DFT results

ωB97M-V/SMD//B3LYP-D4 with 12 explicit outer waters run on aqueous [Sb(C6H4O7)(H2O)2]⁻, roughly square pyramidal, singlet, ligand bound by 1 alcohol O and 2 carboxyl O; ligand, in any protonation state: citrate finished: combined IAO charge of all outer-sphere H2O molecules = -0.08 e